DFT results

[ωB97M-V//r²SCAN+rVV10] amorphous SiO2 with 4.1 OH per nm², reaction [C2H3O2]* + MoO2Br2 → Br* + [C2H3O2]MoO2Br at a full inhibitor layer of acetic acid (bound by AcOH + OH* → C2H3O2* + H2O; 3.4 per nm²), 1.45 nm² cell (remark: not checked against measurements; one patch of a glass that a learned potential made; the by-product is still bonded; the slab has a lower form): reaction energy (from the separated reactants to an intermediate that still holds the by-product) = 0.47 eV
[r²SCAN+rVV10] initially clean a-InGaZnO4 after O → 2 Cl exchange at 6.0 O sites per nm², removal of one surface atom as InCl3(g), 1.16 nm² slab cell (remark: not checked against measurements; a rebuilt layer, which a real surface needn't reach; an upper bound; one patch of a glass that a learned potential made): removal energy (at the easiest site found, with any ligands taken from the surface) = 1.14 eV
[r²SCAN+rVV10] fluorinated monoclinic ZrO2(001) with 7.5 × 10¹⁴ bridging F atoms/cm², surface Zr atom (bonded to 4 O and 2 F; 1.1 Å below the surface's top heavy atom; one of 4 alike): shortest bond length Zr-O = 1.93 Å, longest bond length Zr-O = 2.18 Å, shortest bond length Zr-F = 2.11 Å, longest bond length Zr-F = 2.14 Å
[ωB97M-V/SMD//B3LYP-D4] oxidation of the SiGe model compound Ge(SiH3)2(OH)–H at the Ge–H bond with HO2⁻ in aqueous solution, multistep oxidation in 1 M etchant with 3 extra explicit solvent waters (remark: this method missed its lab check; probably too high, as this functional overestimates saddles with a long O-O bond): electronic energy of the second transition state relative to the separated reactants (H-O forms, Ge-H breaks and O-O breaks) = 62.6 kJ/mol
[RPBE//rev-vdW-DF2] reaction Rh(C2H4)(acac)* → Rh(acac)* + C2H4* on Rh(111), acac: acetylacetonate (remark: this method puts whole depositions too far uphill): reaction energy (each species adsorbed separately) = -0.10 eV
[r2SCAN meta-GGA] C-type Y2O3, H interstitial defect (H(i)), charge-state-specific ground-state geometry (remark: not checked against measurements): lowest principal value of the elastic dipole (positive if it expands the crystal) (charge +1, Fermi level at the valence band top) = 0.2 eV, middle principal value of the elastic dipole (positive if it expands the crystal) (charge +1, Fermi level at the valence band top) = 2.3 eV, highest principal value of the elastic dipole (positive if it expands the crystal) (charge +1, Fermi level at the valence band top) = 4.7 eV
[harmonic transition-state theory on optB88-vdW//rev-vdW-DF2] elementary step CH3C(C)C(CH)O* + * → CH3C(C)CO* + CH* on Ru(0001) (remark: the same calculation in rev-vdW-DF2 missed its lab check on barriers): log10 of the forward rate constant in s⁻¹ (200 °C) = 8.5, log10 of the forward rate constant in s⁻¹ (300 °C) = 9.3, log10 of the forward rate constant in s⁻¹ (400 °C) = 9.9, log10 of the backward rate constant in s⁻¹ (300 °C, per site at unit coverages) = 4.2
[r2SCAN meta-GGA] CuAu-I ordered GaInAs2, B interstitial defect (B(i)), ordered phase of the alloy, lowest-energy point on the hopping path (remark: not checked against measurements): lowest principal value of the elastic dipole (positive if it expands the crystal) (charge +1, Fermi level at the valence band top) = 0.2 eV, middle principal value of the elastic dipole (positive if it expands the crystal) (charge +1, Fermi level at the valence band top) = 6.6 eV, highest principal value of the elastic dipole (positive if it expands the crystal) (charge +1, Fermi level at the valence band top) = 16.2 eV
[r²SCAN ΔSCF] monoclinic HfO2(010) between TiN(001) electrodes with 7.5 more O per nm², Ti atom (bonded to 4 N at 1.90 to 2.22 Å and 2 O at 2.02 to 2.31 Å; 2.6 Å from the defect's centre; in the electrode's outer plane) at an N vacancy (in the electrode's outer plane) in a stack (remark: atoms' shifts narrowly missed their lab check; one small model of the interface; includes a wider rearrangement of the stack; atoms move off their sites): core-level Ti 2p3/2 binding energy (from the Fermi level, calibrated to one measured line) = 456.01 eV, core-level Ti 2p binding-energy shift (relative to the mean line inside the electrode without the defect) = 0.86 eV
[r2SCAN meta-GGA] the asymmetric 105° grain boundary (3 -1 -4)/(-1 -5 4) in C54 TiSi2, with a the shortest axis and c the longest: excess volume per area = 0.10 Å, shortest Si-Si distance = 2.29 Å, shortest Si-Ti distance = 2.45 Å, shortest Ti-Ti distance = 2.90 Å
[r²SCAN+rVV10] unsupported 5-cation-layer (111) slab cleaved from ferroelectric o-HfO2 (Pca21), P ∥ c, NH2⁻(ads) on the P+ face and H⁺(ads) on the P− face, 1 of each per 45 Å² cell (remark: not checked against measurements): mean bond length of NH2 bound to 2 cations (at the polarization's positive face) = 2.31 Å, mean Bader charge of NH2 bound to 2 cations (at the polarization's positive face) = -0.61 e, mean bond length of O bound to 2 cations (at the polarization's positive face) = 2.01 Å, mean Bader charge of O bound to 2 cations (at the polarization's positive face) = -1.28 e, mean bond length of O bound to 3 cations (at the polarization's positive face) = 2.17 Å, mean Bader charge of O bound to 3 cations (at the polarization's positive face) = -1.33 e
[r2SCAN meta-GGA] Ru at the bcc Mo Σ5 (310)[001] symmetric tilt GB, 0.78 nm² per solute atom (remark: not checked against measurements): free-surface segregation energy from a substitutional site in bulk Mo (negative if bound) (solute left where the cleavage finds it) = -0.88 eV
[HSE06 hybrid DFT] an interstitial O2 molecule in amorphous In-Ga-Zn oxide (In:Ga:Zn = 1:3:2), at a site beside a void where it rests at charge 0 as a triplet O2 molecule, with O bonded to no metal, and O bonded to no metal (remark: a learned potential made the glass; not checked against measurements, and a related check on crystals missed; one site in one model): effective correlation energy U = -0.19 eV
[rev-vdW-DF2//r²SCAN+rVV10] initially bare RuAl(110), after adsorbing 16.0 Br per nm², 1.00 nm² cell (remark: a rebuilt layer, which a real surface needn't reach; r2SCAN+rVV10 missed its lab check on level shifts; r2SCAN+rVV10's magnetism here may be an artefact): work function = 6.78 eV, change in work function from the unmodified surface = 1.85 eV
[r2SCAN meta-GGA] Mg-doped monoclinic HfO2 (P21/c) with Mg on 3.12% of cation sites and charge-compensating vacancies on 1.56% of O sites, epitaxially strained to the (111) plane of the polar phase at +2% biaxial strain, in its own lowest-energy orientation, single Hf31MgO63 SQS (remark: not checked against measurements): mean static permittivity (at fixed strain) = 18.4, static permittivity normal to the film (at fixed strain, with its long axis at about 55° to the film's normal, its twofold axis at about 55° to the film's normal and the normal within its obtuse angle) = 19.5, mean optical permittivity = 4.61, lowest principal static permittivity (at fixed strain) = 15.3, middle principal static permittivity (at fixed strain) = 19.7, highest principal static permittivity (at fixed strain) = 20.2
[ωB97M-V/C-PCM//B3LYP-D4] wet-etch step in which aqueous HF cleaves the Si-Si bond of the Si(GeH3)(SiH3)(OH)-SiH3 cluster representing SiGe, plus 3 explicit H2O, etchant conc. 1 M, proceeding associatively (remark: this method missed its lab check): Gibbs energy of the reactant complex relative to the separated reactants (25 °C) = 22.3 kJ/mol, Gibbs energy of the first transition state relative to the separated reactants (Si-F forms and 2 H transfers, 25 °C) = 64.8 kJ/mol, Gibbs energy of the intermediate relative to the separated reactants (adduct, 25 °C) = 58.0 kJ/mol, Gibbs energy of the second transition state relative to the separated reactants (Si-Si breaks and 2 H transfers, 25 °C) = 105.1 kJ/mol, Gibbs energy of the product complex relative to the separated reactants (25 °C) = -84.4 kJ/mol